Crystal, Space group, Theory, Lattice constant a [Å], experimental value
Rh, Fm3̄m, r2SCANh, 3.784, a = 3.8 Å (fcc)